compound & case & functional & remark & result \\
\hline
SnO2 (P42/mnm) with Cl on 1.56% of the O sites (8.6×10²⁰ cm⁻³) & periodic array of neutral dopants, at the undoped r2SCAN lattice, site symmetry mm2, no spin-orbit coupling & TASK on r2SCAN geometries & the same calculation in HSE06 missed its lab check; another form is close in energy, and other methods may prefer it & calculated band-gap change ΔE_g for jellium electron doping of the pure host to the same carrier concentration -0.013 eV; optical band gap widening (undoped host, same electron concentration, jellium background) 1.193 eV; m*_opt (undoped host + jellium, same electron concentration) 0.387 m₀; bare free-carrier plasmon energy of the impurity-free host with the same number of added electrons in jellium 1.75 eV \\
bare W(110) & NH3 adsorbed on a full inhibitor layer of acetylacetone (enol) (bound by Hacac → C5H7O2* + ½ H2; 2.7 per nm²), 1.48 nm² cell & r2SCAN+rVV10 & this method missed its lab check on layers' densities and losses & E_ads of the molecule (negative = bound) -0.44 eV \\
gaseous PtMe & name: methylplatinum & ωB97M-V//ωB97X-D3(BJ) & - & ΔE_relax (anion, neutral geometry → anion geometry) -0.01 eV \\
gas-phase fragmentation of the HfCl₃(OSiH₃)⁻ anion to HfCl₃⁻ and neutral SiH₃O & - & ωB97M-V//ωB97X-D3(BJ) & not checked against measurements & ΔE_diss(0 K) 5.61 eV \\